Simulation summary

- Gd-Au-In compound Gd$_2$Au$_2$In (P4/mbm): MACE-MPA-0 (machine-learned potential) elastic stiffness c44 41.02 GPa, isotropic Poisson ratio (VRH) 0.325, longitudinal acoustic velocity (polycrystalline average) 3.293 km/s, shear sound speed (polycrystalline) 1.676 km/s, elastic Debye temperature θ$_D$ 192.3 K
- MgLi$_2$GeS$_4$ (I$\bar{4}$2m): MACE-MPA-0 (machine-learned potential) elastic stiffness c44 23.55 GPa, isotropic Poisson ratio (VRH) 0.292, longitudinal acoustic velocity (polycrystalline average) 5.200 km/s, shear sound speed (polycrystalline) 2.819 km/s, elastic Debye temperature θ$_D$ 339.0 K
- Cu$_4$Se$_3$ (copper selenide) (I4$_1$/amd): MACE-MPA-0 (machine-learned potential) elastic stiffness c44 2.41 GPa, isotropic Poisson ratio (VRH) 0.446
- TlPtAsO$_6$ (P312): MACE-MPA-0 (machine-learned potential) elastic stiffness c44 31.06 GPa, isotropic Poisson ratio (VRH) 0.303, longitudinal acoustic velocity (polycrystalline average) 4.381 km/s, shear sound speed (polycrystalline) 2.329 km/s, elastic Debye temperature θ$_D$ 334.4 K
- RbNaRuF$_6$ (rubidium sodium ruthenium fluoride) (P312): SevenNet-0 (machine-learned potential) elastic stiffness c44 10.66 GPa, isotropic Poisson ratio (VRH) 0.335, longitudinal acoustic velocity (polycrystalline average) 3.230 km/s, shear sound speed (polycrystalline) 1.610 km/s, elastic Debye temperature θ$_D$ 202.3 K
- Sc3Zn4Si2 (P-62m): PET-OMAD-S (machine-learned potential) elastic stiffness c44 85.99 GPa, isotropic Poisson ratio (VRH) 0.230, longitudinal acoustic velocity (polycrystalline average) 5.929 km/s, shear sound speed (polycrystalline) 3.513 km/s, elastic Debye temperature θ$_D$ 458.6 K
- BaAu3Ni2 (P6/mmm): DFT-r2SCAN elastic stiffness c44 55.76 GPa, isotropic Poisson ratio (VRH) 0.333, longitudinal acoustic velocity (polycrystalline average) 3.634 km/s, shear sound speed (polycrystalline) 1.817 km/s, elastic Debye temperature θ$_D$ 227.2 K
- SrBaNb$_2$O$_6$ (strontium barium niobium oxide) (P4/mmm): SevenNet-l3i5 (machine-learned potential) elastic stiffness c44 53.10 GPa, isotropic Poisson ratio (VRH) 0.311, longitudinal acoustic velocity (polycrystalline average) 6.644 km/s, shear sound speed (polycrystalline) 3.479 km/s, elastic Debye temperature θ$_D$ 480.5 K
- Cd$_2$Zn$_2$SSe$_3$ (R3m): PET-OMAD-S (machine-learned potential) elastic stiffness c44 17.65 GPa, isotropic Poisson ratio (VRH) 0.341, longitudinal acoustic velocity (polycrystalline average) 3.975 km/s, shear sound speed (polycrystalline) 1.955 km/s, elastic Debye temperature θ$_D$ 225.6 K
- BeHgPbSe$_4$ (beryllium mercury lead selenide) (I$\bar{4}$): PET-OMAD-S (machine-learned potential) elastic stiffness c44 27.47 GPa, isotropic Poisson ratio (VRH) 0.295, longitudinal acoustic velocity (polycrystalline average) 2.886 km/s, shear sound speed (polycrystalline) 1.555 km/s, elastic Debye temperature θ$_D$ 174.6 K
- Sr-Pd-Tl compound SrPdTl (P$\bar{6}$2m): PET-OMat-S (machine-learned potential) elastic stiffness c44 26.30 GPa, isotropic Poisson ratio (VRH) 0.307, longitudinal acoustic velocity (polycrystalline average) 2.942 km/s, shear sound speed (polycrystalline) 1.552 km/s, elastic Debye temperature θ$_D$ 173.8 K
- Mg-Ir-Ga compound Mg$_2$Ir$_3$Ga (R$\bar{3}$m): SevenNet-l3i5 (machine-learned potential) elastic stiffness c44 38.95 GPa, isotropic Poisson ratio (VRH) 0.377, longitudinal acoustic velocity (polycrystalline average) 4.527 km/s, shear sound speed (polycrystalline) 2.011 km/s, elastic Debye temperature θ$_D$ 266.4 K
- Zr$_6$C (zirconium carbide) (P$\bar{3}$1m): MACE-MPA-0 (machine-learned potential) elastic stiffness c44 28.59 GPa, isotropic Poisson ratio (VRH) 0.348, longitudinal acoustic velocity (polycrystalline average) 4.666 km/s, shear sound speed (polycrystalline) 2.253 km/s, elastic Debye temperature θ$_D$ 274.0 K
- InGa$_2$AlP$_4$ (indium gallium aluminum phosphide) (P$\bar{4}$2m): PET-MAD-S 1.6 (machine-learned potential) elastic stiffness c44 55.47 GPa, isotropic Poisson ratio (VRH) 0.261, H$_V$ (empirical estimate) 6.432 GPa, longitudinal acoustic velocity (polycrystalline average) 5.819 km/s, shear sound speed (polycrystalline) 3.308 km/s, elastic Debye temperature θ$_D$ 393.1 K
- Rb$_5$CuO$_2$Te (P4/mmm): SevenNet-0 (machine-learned potential) elastic stiffness c44 6.86 GPa, isotropic Poisson ratio (VRH) 0.313, longitudinal acoustic velocity (polycrystalline average) 3.055 km/s, shear sound speed (polycrystalline) 1.593 km/s, elastic Debye temperature θ$_D$ 163.9 K
- Hf-Ta-Mn-Fe compound Hf$_4$Ta$_4$MnFe$_7$ (P$\bar{4}$3m): DFT-PBEsol elastic stiffness c44 63.52 GPa, largest on-site spin moment 0.670 μ_B, isotropic Poisson ratio (VRH) 0.341, longitudinal acoustic velocity (polycrystalline average) 4.809 km/s, shear sound speed (polycrystalline) 2.363 km/s, elastic Debye temperature θ$_D$ 325.4 K
- V2CS (P63/mmc): PET-MAD-S 1.6 (machine-learned potential) elastic stiffness c44 115.1 GPa, isotropic Poisson ratio (VRH) 0.250, longitudinal acoustic velocity (polycrystalline average) 7.801 km/s, shear sound speed (polycrystalline) 4.501 km/s, elastic Debye temperature θ$_D$ 660.4 K
- CsCrTe$_2$ (cesium chromium telluride) (R3m): MACE-MPA-0 (machine-learned potential) elastic stiffness c44 18.34 GPa, isotropic Poisson ratio (VRH) 0.243, longitudinal acoustic velocity (polycrystalline average) 3.236 km/s, shear sound speed (polycrystalline) 1.885 km/s, elastic Debye temperature θ$_D$ 192.8 K
- Ti3Si (Fm-3m): HSEsol elastic stiffness c44 88.92 GPa, largest on-site spin moment 1.420 μ_B, isotropic Poisson ratio (VRH) 0.313, longitudinal acoustic velocity (polycrystalline average) 7.017 km/s, shear sound speed (polycrystalline) 3.662 km/s, elastic Debye temperature θ$_D$ 494.4 K
- Mn-Ga compound Mn$_8$Ga (I4/mmm): MACE-MPA-0 (machine-learned potential) elastic stiffness c44 105.5 GPa, isotropic Poisson ratio (VRH) 0.356, longitudinal acoustic velocity (polycrystalline average) 4.813 km/s, shear sound speed (polycrystalline) 2.276 km/s, elastic Debye temperature θ$_D$ 337.1 K
- TiAg2Al (Fm-3m), on the lattice of TiCu2Al: DFT-PBEsol elastic stiffness c44 157.7 GPa, isotropic Poisson ratio (VRH) 0.402
- MgAg$_5$P (magnesium silver phosphide) (P4/mmm): SevenNet-l3i5 (machine-learned potential) elastic stiffness c44 17.92 GPa, isotropic Poisson ratio (VRH) 0.390, longitudinal acoustic velocity (polycrystalline average) 3.707 km/s, shear sound speed (polycrystalline) 1.577 km/s, elastic Debye temperature θ$_D$ 200.3 K
- K-Cu compound K$_2$Cu (P6/mmm): DFT-r2SCAN elastic stiffness c44 1.91 GPa
- Sn$_2$BO$_3$Br (P321): MACE-MPA-0 (machine-learned potential) elastic stiffness c44 10.76 GPa, isotropic Poisson ratio (VRH) 0.308, longitudinal acoustic velocity (polycrystalline average) 3.228 km/s, shear sound speed (polycrystalline) 1.700 km/s, elastic Debye temperature θ$_D$ 210.0 K
- KTl$_2$TaSe$_4$ (potassium thallium tantalum selenide) (I$\bar{4}$2m): GAM elastic stiffness c44 2.30 GPa
- Mg3Cd3SSe5 (P3m1): PET-OMat-S (machine-learned potential) elastic stiffness c44 14.98 GPa, isotropic Poisson ratio (VRH) 0.342, longitudinal acoustic velocity (polycrystalline average) 4.004 km/s, shear sound speed (polycrystalline) 1.964 km/s, elastic Debye temperature θ$_D$ 216.9 K
- Pb$_2$Cd$_3$SnSe$_6$ (lead cadmium tin selenide) (P3m1): DFT-PBEsol elastic stiffness c44 36.27 GPa, isotropic Poisson ratio (VRH) 0.304, longitudinal acoustic velocity (polycrystalline average) 3.660 km/s, shear sound speed (polycrystalline) 1.943 km/s, elastic Debye temperature θ$_D$ 221.3 K
- Rh-Ni compound RhNi$_7$ (Fm$\bar{3}$m): DFT-PBEsol elastic stiffness c44 148.5 GPa, largest on-site spin moment 0.766 μ_B, magnetocrystalline anisotropy energy (MAE, easy axis positive) 0.000 meV per atom, E$_{MCA}$/V (easy axis positive) 0.000 MJ/m³, M$_{orb}$ for the most magnetic atomic species 0.048 μ_B, isotropic Poisson ratio (VRH) 0.296
- Ni-Ag-Al compound NiAg$_3$Al$_3$ (R3m): EAM (force field) elastic stiffness c44 29.27 GPa, isotropic Poisson ratio (VRH) 0.356, longitudinal acoustic velocity (polycrystalline average) 4.696 km/s, shear sound speed (polycrystalline) 2.222 km/s, elastic Debye temperature θ$_D$ 295.0 K
- Li$_2$CdGe (lithium cadmium germanide) (Fm$\bar{3}$m): DFT-r2SCAN elastic stiffness c44 46.51 GPa, isotropic Poisson ratio (VRH) 0.311
- Pt-Zn-Al compound Pt$_4$Zn$_3$Al (I4/mmm): SevenNet-0 (machine-learned potential) elastic stiffness c44 34.86 GPa, isotropic Poisson ratio (VRH) 0.427, longitudinal acoustic velocity (polycrystalline average) 3.826 km/s, shear sound speed (polycrystalline) 1.366 km/s, elastic Debye temperature θ$_D$ 188.3 K
- Zr2IrCo3Si4 (P-4m2): PET-OMat-S (machine-learned potential) elastic stiffness c44 83.01 GPa, isotropic Poisson ratio (VRH) 0.316, longitudinal acoustic velocity (polycrystalline average) 6.079 km/s, shear sound speed (polycrystalline) 3.156 km/s, elastic Debye temperature θ$_D$ 435.3 K